DFT results

When Rb2GeTeO6 (R3) is calculated with AFQMC on cohesion (with the RPA's size correction), the E_coh (AFQMC) is 4.066 eV/atom and the fraction of the cohesive energy due to electron correlation is 53 %.
We ran AFQMC on cohesion (with the RPA's size correction) on Ca3BN3 (P4/mmm) and found that its E_coh (AFQMC) is 4.90 eV/atom and its fraction of the cohesive energy due to electron correlation is 39 %.
When BaSrNI (R-3m) is calculated with AFQMC on cohesion (with the RPA's size correction), the E_coh (AFQMC) is 3.728 eV/atom and the fraction of the cohesive energy due to electron correlation is 47 %.
We ran AFQMC on cohesion (with the RPA's size correction) on sinoite (disilicon dinitride oxide) and found that its E_coh (AFQMC) is 6.235 eV/atom and its fraction of the cohesive energy due to electron correlation is 34 %.
We ran AFQMC on cohesion (with the RPA's size correction) on lithium orthoantimonate (P2/c) and found that its E_coh (AFQMC) is 4.38 eV/atom and its fraction of the cohesive energy due to electron correlation is 42 %.
We ran AFQMC on cohesion (with the RPA's size correction) on Mg2PN3 (Cmc21) and found that its E_coh (AFQMC) is 4.654 eV/atom and its fraction of the cohesive energy due to electron correlation is 43 %.
We ran AFQMC on cohesion (with the RPA's size correction) on Ge3P4 (P-43m) and found that its E_coh (AFQMC) is 3.68 eV/atom and its fraction of the cohesive energy due to electron correlation is 57.4 %.
We ran AFQMC on cohesion (with the RPA's size correction) on BiMg2InO6 (R3) and found that its E_coh (AFQMC) is 4.479 eV/atom and its fraction of the cohesive energy due to electron correlation is 46 %.